Simulation summary

surface reaction CH2CHC_ads → CHCHC_ads + H_ads on single-crystal Ir(100) by harmonic transition-state theory on r2SCAN+rVV10//rev-vdW-DF2 (remark: the same calculation in rev-vdW-DF2 missed its lab check on barriers) → decadic logarithm of the forward rate coefficient in s⁻¹ at 200 °C 8.4, decadic logarithm of the forward rate coefficient in s⁻¹ at 300 °C 9.2, decadic logarithm of the forward rate coefficient in s⁻¹ at 400 °C 9.8, log10 of the reverse rate constant in s⁻¹ at 300 °C, per site at unit coverages 6.0
the reaction SiI4* → SiI3* + I* on Mo/Si-terminated tetragonal MoSi2(110) by harmonic transition-state theory on r2SCAN+rVV10//rev-vdW-DF2 (remark: the same calculation in rev-vdW-DF2 missed its lab check on barriers; the barrier may be too low, as DFT didn't follow the whole path) → decadic logarithm of the forward rate coefficient in s⁻¹ at 200 °C 9.2, decadic logarithm of the forward rate coefficient in s⁻¹ at 300 °C 9.8, decadic logarithm of the forward rate coefficient in s⁻¹ at 400 °C 10.2, log10 of the reverse rate constant in s⁻¹ at 300 °C, per site at unit coverages 1.7, common logarithm of the reaction probability per molecule striking the surface from the gas at 300 °C 0.0
the reaction Rh(acac)(cod)* → Rh(CH3C(O)CHC(CH2)O)(cod)* + H* on Rh(211), acac: acetylacetonate, cod: 1,5-cyclooctadiene by harmonic transition-state theory on optB88-vdW//rev-vdW-DF2 (remark: the same calculation in rev-vdW-DF2 missed its lab check on barriers) → decadic logarithm of the forward rate coefficient in s⁻¹ at 200 °C 8.6, decadic logarithm of the forward rate coefficient in s⁻¹ at 300 °C 9.3, decadic logarithm of the forward rate coefficient in s⁻¹ at 400 °C 9.8, log10 of the reverse rate constant in s⁻¹ at 300 °C, per site at unit coverages 4.8
reaction Ti(N(CH3)2)2Cl2* + H* → Ti(N(CH3)2)2Cl* + HCl* on Si/Ti-terminated Ti5Si3(0001) by harmonic transition-state theory on r2SCAN+rVV10//rev-vdW-DF2 (remark: the same calculation in rev-vdW-DF2 missed its lab check on barriers; run without spin, with rev-vdW-DF2's change with spin added; the program warned about an electronic state; the path's real top is probably higher; probably too high; only an estimate, as no saddle converged) → log10 of the forward rate constant in site⁻¹ s⁻¹ at 200 °C and unit coverages -17.2, log10 of the forward rate constant in site⁻¹ s⁻¹ at 300 °C and unit coverages -11.4, log10 of the forward rate constant in site⁻¹ s⁻¹ at 400 °C and unit coverages -7.3, log10 of the reverse rate constant in s⁻¹ at 300 °C, per site at unit coverages 8.7
decomposition of AlH(CH3)2* to AlH(CH3)* + CH3* on the (110) face of CoAl terminated by both aluminum and cobalt and carrying 14.3 Al adatoms per square nanometer, 0.91 nm² cell by harmonic transition-state theory on RPBE//rev-vdW-DF2 (remark: it may split as it lands) → decadic logarithm of the forward rate coefficient in s⁻¹ at 200 °C 11.9, decadic logarithm of the forward rate coefficient in s⁻¹ at 300 °C 12.1, decadic logarithm of the forward rate coefficient in s⁻¹ at 400 °C 12.2
dissociation of Ta(CH3)2* into Ta(CH2)(CH3)* and H* on N-terminated ε-TaN(10-11) by harmonic transition-state theory on RPBE//rev-vdW-DF2 → decadic logarithm of the forward rate coefficient in s⁻¹ at 200 °C 8.2, decadic logarithm of the forward rate coefficient in s⁻¹ at 300 °C 9.0, decadic logarithm of the forward rate coefficient in s⁻¹ at 400 °C 9.7, log10 of the reverse rate constant in s⁻¹ at 300 °C, per site at unit coverages 6.5
reaction Mo((CH3)3CN)2(NH3)* → Mo((CH3)3CNH)((CH3)3CN)(NH2)* on Mo/N-terminated β-Mo2N(001) by harmonic transition-state theory on r2SCAN+rVV10//rev-vdW-DF2 (remark: the same calculation in rev-vdW-DF2 missed its lab check on barriers; the program warned about an electronic state) → decadic logarithm of the forward rate coefficient in s⁻¹ at 200 °C 3.4, decadic logarithm of the forward rate coefficient in s⁻¹ at 300 °C 4.9, decadic logarithm of the forward rate coefficient in s⁻¹ at 400 °C 6.0, log10 of the reverse rate constant in s⁻¹ at 300 °C 1.5
elementary step HfNF2* → HfNF* + F* at the Hf/N-terminated (100) surface of HfN by harmonic transition-state theory on rev-vdW-DF2 (remark: this method missed its lab check on barriers) → decadic logarithm of the forward rate coefficient in s⁻¹ at 200 °C 0.3, decadic logarithm of the forward rate coefficient in s⁻¹ at 300 °C 2.6, decadic logarithm of the forward rate coefficient in s⁻¹ at 400 °C 4.1, log10 of the reverse rate constant in s⁻¹ at 300 °C, per site at unit coverages 5.1
the reaction Ru(C6H6)(chd)* + O* → Ru(chd)* + cyclo[CH(O)CHCHCHCHCH]* on Ru(0001) precovered with 7.5 O per nm², 1.59 nm² cell, chd: 1,3-cyclohexadiene by harmonic transition-state theory on RPBE//rev-vdW-DF2 (remark: the path may rise further; only an estimate, as no saddle converged; may be too fast, as any rise to the separated fragments isn't counted) → log10 of the forward rate constant in site⁻¹ s⁻¹ at 200 °C and unit coverages 0.1, log10 of the forward rate constant in site⁻¹ s⁻¹ at 300 °C and unit coverages 2.1, log10 of the forward rate constant in site⁻¹ s⁻¹ at 400 °C and unit coverages 3.6
the reaction HBr* → Br* + H* on Al/Sc-terminated Al3Sc(111) precovered with 8.6 Br per nm², 1.16 nm² cell by harmonic transition-state theory on optB88-vdW//rev-vdW-DF2 (remark: the same calculation in rev-vdW-DF2 missed its lab check on clean surfaces' barriers; the barrier may be too low, as DFT didn't follow the whole path) → decadic logarithm of the forward rate coefficient in s⁻¹ at 200 °C 4.8, decadic logarithm of the forward rate coefficient in s⁻¹ at 300 °C 6.0, decadic logarithm of the forward rate coefficient in s⁻¹ at 400 °C 6.9, log10 of the reverse rate constant in s⁻¹ at 300 °C, per site at unit coverages 3.7, log10 of the reactive sticking coefficient at 300 °C, neglecting site blocking by the layer -6.1
the reaction Ru(Me-amd)(CO)* → Ru(Me-amd)* + CO* on Al/Ru-terminated RuAl(110), Me-amd: N,N'-dimethylacetamidinate by harmonic transition-state theory on optB88-vdW//rev-vdW-DF2 (remark: the same calculation in rev-vdW-DF2 missed its lab check on barriers) → decadic logarithm of the forward rate coefficient in s⁻¹ at 200 °C 8.0, decadic logarithm of the forward rate coefficient in s⁻¹ at 300 °C 8.9, decadic logarithm of the forward rate coefficient in s⁻¹ at 400 °C 9.6, log10 of the reverse rate constant in s⁻¹ at 300 °C, per site at unit coverages 4.5
surface reaction Al(N(CH3)2)(C5H5)(ad) → Al(C5H5)(ad) + N(CH3)2(ad) on Al-terminated Ni2Al3 (10-11) by harmonic transition-state theory on optB88-vdW//rev-vdW-DF2 (remark: the same calculation in rev-vdW-DF2 missed its lab check on barriers) → decadic logarithm of the forward rate coefficient in s⁻¹ at 200 °C 6.2, decadic logarithm of the forward rate coefficient in s⁻¹ at 300 °C 7.7, decadic logarithm of the forward rate coefficient in s⁻¹ at 400 °C 8.8, log10 of the reverse rate constant in s⁻¹ at 300 °C, per site at unit coverages 7.1